formula & case & theory & remark & result \\
\hline
bare NiAl(110) surface & C atom (bonded to 3 H and N; one of 6 alike) of intact adsorbed HfCp(NMe2)3, coverage 1.08 per nm² & r2SCAN ΔSCF on r2SCAN+rVV10 geometries & its lab check passed, but had no case like this; the hole is probably overscreened in this small cell & C 1s core-level binding energy relative to EF (calibrated against one experimental peak) 285.79 eV \\
NH₂/NH-terminated a-Si₃N₄ (4.3 NH₂ nm⁻², 4.3 NH nm⁻²) & C atom (bonded to 3 H and O; one of 4 alike) of intact adsorbed Hf(OMe)4, coverage 0.86 per nm² & r2SCAN ΔSCF on r2SCAN+rVV10 geometries & its lab check passed, but had no case like this; one small patch, and a learned potential made the glass; the surface is metastable, as it has a lower form & carbon 1s ionisation energy referred to the adsorbate-free surface's vacuum level after calibration against a single measured line 290.55 eV \\
Ir(111)-(2×2)-O (θ = 1/4, fcc sites) & C atom (bonded to 3 H and C) of intact adsorbed Pt(MeCp)Me3, coverage 0.98 per nm² & RPBE ΔSCF on r2SCAN+rVV10 geometries & its lab check passed, but had no case like this & C 1s core-level binding energy relative to EF (calibrated against one experimental peak) 285.16 eV \\
α-cristobalite SiO2(101) with 4.9 single silanols per nm² & C atom (in C6H16HfN2; bonded to 2 H, N and C; one of 2 alike) of the adsorbed product of the step O-H* + O-Hf(NEtMe)3* → (O)2Hf(NEtMe)2* + HNEtMe (earlier: Hf(NEtMe)4 binds at O-H and loses NEtMe as HNEtMe), coverage 0.61 per nm² & HSE06 ΔSCF on r2SCAN+rVV10 geometries & its lab check passed, but had no case like this; the product may have lower forms & carbon 1s ionisation energy referred to the adsorbate-free surface's vacuum level after calibration against a single measured line 291.20 eV \\